DFT results

| formula | symmetry | system | functional | remark | result |
|---|---|---|---|---|---|
| FeAsTe | #14 | uniaxially strained by -3% along [010] | N12 | - | V/N 16.5 Å3/atom |
| Pb2O3 | #14 | uniaxially strained by +3% along [100] | GGA-PBEsol | without LO-TO splitting | highest Γ-point phonon frequency 548 1/cm |
| Ge5S2Se6Te2 | #156 | - | PET-OMat-S (machine-learned potential) | doubtful: it includes the strain energy of another functional's geometry | E_form -0.07 eV per atom |
| In4N3P | #6 | - | PET-MAD-S 1.6+D3(BJ) (machine-learned potential) | - | lowest optical-branch frequency at the BZ center (negative for an imaginary mode) 69.16 1/cm |